First-principles data

the gas-phase dissociation TiCl4(OH2) → TiCl3(OH2) + Cl by r2SCAN-D4//ωB97X-D3(BJ) (remark: not checked against measurements) => ΔE$_{diss}$(0 K) 3.66 eV
an extra Zn atom in amorphous TiO2, charge +2, mean over cells by r²SCAN (remark: a learned potential made the glass) => Zn Bader charge, transition-state configuration of migration 1.30 e, total magnetic moment at the transition state of migration 0 μB, first-neighbor distance of Zn at the saddle point for migration 1.80 Å, glass strain energy at the top of the migration barrier 2.32 eV
interstitial hydrogen in amorphous indium zinc oxide (In:Zn = 1:1), simulation cell of 162 atoms, sample ID 7 by HSE06 (relaxed in HSE06) + transition-state theory with r2SCAN prefactors (remark: a learned potential made the glass; the activation energy is too high, to judge by measurements) => diffusion activation energy of the defect (charge state +1, 100–400 °C) 1.15 eV, base-10 logarithm of the diffusivity prefactor D$_{0}$ in cm²/s in the +1 charge state, 100–400 °C -1.5
Si (Fd-3m) with Sb on 1.56% of the Si sites (7.7×10²⁰ cm⁻³), periodic array of neutral dopants, at the undoped r2SCAN lattice, no spin-orbit coupling by TASK on r2SCAN geometries (remark: not checked against measurements) => rigid-band E$_{F}$ − E$_{CBM}$ of the pure host at equal electron concentration 0.247 eV, DOS(E$_{F}$) of the pristine host under equivalent rigid-band electron doping 5.8e+21 per eV per cm³
gas-phase ion-pair formation e⁻ + ZnCpEt → ZnCp⁻ + C2H5⁺ + e⁻ by ωB97M-V//ωB97X-D3(BJ) (remark: not checked against measurements) => thermodynamic energy threshold E$_{thr}$ at 0 K 9.01 eV
H$_{3}$PO$_{4}$-induced Si–O scission of Si(NH$_{2}$)(OH)$_{2}$-OSiH$_{3}$ (SiON cluster model) in water, associative pathway, 3 additional explicit waters, etchant concentration 1 mol/L by LC-ωPBE-D3(BJ)/SMD//B3LYP-D4 (remark: this method missed its lab check; no saddle was found, so a constrained structure stands in for it) => Gibbs energy of activation Δ‡G for TS1 measured from the isolated reactants (formation of the Si-O bond, 25 °C) 6.3 kJ mol⁻¹
V_O + 2 H near the a-HfO$_{2}$/a-InGaZn$_{4}$O$_{7}$ interface, 1.8 Å into the a-InGaZn$_{4}$O$_{7}$ from interface 1 by r²SCAN (remark: one site in one model; shallow levels aren't counted; the passivant doesn't stay bonded at the defect) => charge state stable throughout the band gap of amorphous InGaZn$_{4}$O$_{7}$ 4 e
gas-phase ion-pair dissociation e⁻ + TaHF$_{3}$ → TaHF$_{2}$⁺ + F⁻ + e⁻ by CCSD(T)//ωB97X-D3(BJ) (remark: not checked against measurements) => thermodynamic energy threshold E$_{thr}$ at 0 K 10.79 eV
β-Ga$_{2}$O$_{3}$:Tl (C2/m) with [Tl] = 3.2×10²¹ cm⁻³ (8.33% of the Ga sites), dopants: neutral and periodic, site neighbors: 6 O, lattice: undoped r2SCAN, site symmetry: m, SOC: off by LAK on r2SCAN geometries (remark: not checked against measurements) => ratio of free-carrier concentration in the host bands to dopant concentration 0.00
RuAl (Pm-3m), (100) surface, outer planes as cut: Ru/Al/Ru/Al at depths of 0.0/1.5/3.0/4.5 Å by optB88-vdW//rev-vdW-DF2 (remark: not checked against measurements) => work function φ 4.6 eV
amorphous In-Zn oxide (In:Zn = 1:2), O atom (neighbours In at 2.15 Å (which has 4 O), In at 2.17 Å (5 O), In at 2.23 Å (4 O); 4.99 Å from the defect) with the most spin in its sphere at an O vacancy (charge +1; the missing O was bonded to 2 In and 2 Zn; nearest metals Zn at 2.1 Å, Zn at 2.2 Å, In at 2.3 Å, In at 2.6 Å and Zn at 3.3 Å) by LAK on r2SCAN geometries (remark: not checked against measurements; a learned potential made the glass; it may ionize in a larger cell; this form is never the stable one in HSE06) => A$_{iso}$(¹⁷O) -123 MHz, ¹⁷O hyperfine principal value (smallest in magnitude) -99.0 MHz, principal ¹⁷O HFCC (middle in magnitude) -99.0 MHz, principal ¹⁷O hyperfine coupling constant of largest magnitude -171 MHz
gaseous Nb(OMe), name: methoxoniobium by PBE0-D3(BJ)//ωB97X-D3(BJ) (remark: the singlet is spin-contaminated, so the true gap may differ much) => electronic energy of the S = 0 state relative to the S = 2 state 0.84 eV
WSi$_{2}$ (tungsten disilicide) (No. 139), Ge_W at the (110) stacking fault, one half-crystal displaced by 1/4[1$\bar{1}$1] relative to the other by PBEsol on r2SCAN geometries (remark: not checked against measurements) => segregation energy at the site closest to the fault plane (negative = bound) -0.292 eV, ΔE$_{seg}$ (most favorable site near the fault, negative = segregation favored) -0.367 eV
gas-phase dissociative electron attachment e⁻ + GaMe2 → GaMe + CH3⁻ by r2SCAN-D4//ωB97X-D3(BJ) (remark: not checked against measurements) => thermodynamic energy threshold E$_{thr}$ at 0 K 1.55 eV
Hf(MeCp)2Me(OMe) adsorbed on Ru(0001), with a full layer of H in fcc hollows, coverage 0.63 per nm², intact by r2SCAN+rVV10 => minimum non-bonding separation of adsorbate H from surface Ru 2.76 Å, largest Hf-C bond length change, adsorbed minus free molecule 0.011 Å, largest Hf-O bond length change, adsorbed minus free molecule 0.010 Å
amorphous In-Ga-Zn oxide (In:Ga:Zn = 4:2:3), O atom (of a hydroxyl; neighbours Zn at 2.02 Å (which has 4 O), Zn at 2.05 Å (4 O), In at 2.30 Å (6 O); H at 0.993 Å; 0.99 Å from the defect) at interstitial H (charge +1; as a hydroxyl; nearest metals Zn at 2.3 Å, Zn at 2.4 Å, In at 2.7 Å, In at 2.8 Å and Ga at 2.9 Å) by LAK on r2SCAN geometries (remark: such values missed their lab check; a learned potential made the glass; the structure isn't a minimum in HSE06; includes a lasting rearrangement of the glass) => ¹⁷O quadrupole coupling constant (C_Q) -4.10 MHz, quadrupolar asymmetry parameter η$_{Q}$ 0.51